amorphous ternary oxide containing indium and gallium in a mole ratio of 1 to 1, O atom (of a hydroxyl; neighbours Ga at 1.91 Å (which has 5 O), Ga at 1.99 Å (5 O); H at 0.989 Å; 0.99 Å from the defect) at interstitial H (charge -1; as a hydroxyl; nearest metals In at 2.4 Å, Ga at 2.4 Å, Ga at 2.5 Å, Ga at 2.8 Å and Ga at 3.1 Å) by LAK ΔSCF on r2SCAN geometries (remark: a learned potential made the glass; it may ionize in a larger cell; metals trap two of the electrons, and in HSE06 such forms are almost never as stable as charge +1; without the cell's charged background, about 0.2 eV higher per unit of positive charge) → core-level O 1s binding-energy shift (relative to its element's mean in the defect-free film) 1.23 eV